First-principles data

- SbAsN2O2 [P1]: DFT-PBEsol mean electronic relative permittivity 4.284, long-wavelength refractive index (mean over directions) 2.070
- IrSnSe4 [C2/m, #12], -0.8% biaxial strain in the (100) plane: rVV10 density of states within about 0.2 eV of the Fermi level 0.679 states/eV per atom, energy relative to the unstrained cell 1.352 meV/atom, mean in-plane stress, positive in tension -1.089 GPa
- Ca4GeSe5 [I4]: DFT-PBEsol lowest optical phonon at the zone centre (negative if imaginary) 76.54 cm⁻¹, mean electronic relative permittivity 7.562, mean lattice thermal conductivity at 300 K 3.688 W/(m K), lattice thermal conductivity across the c axis at 300 K 3.548 W/(m K), lattice thermal conductivity along the c axis at 300 K 3.970 W/(m K), mean lattice thermal conductivity at 300 K with a single isotope of each element 3.759 W/(m K)
- AgInSn [Ima2, #46]: DFT-r2SCAN (remark: without LO-TO splitting) top optical phonon 157 cm⁻¹
- Pt4Pd6LiZn [I4/mmm, #139]: DFT-PBEsol density of states within about 0.4 eV of the Fermi level 1.123 states/eV per atom, shear modulus (Hill average) 63.93 GPa, Young's modulus (Hill average) 173.0 GPa, elastic constant C11 254.3 GPa, elastic constant C12 180.7 GPa, elastic constant C13 171.3 GPa
- Hg2Cd3S4Se [R3m]: vdW-DF2 volume 29.5 Å³ per atom
- Ga3AlSb4 [Amm2]: HSEsol calculated smallest direct gap 1.010 eV
- CsSrCO3F [P-6m2, #187], +1.5% biaxial strain in the (11-20) plane, other dimensions held: PBEsol+D3(BJ) calculated smallest direct gap 4.377 eV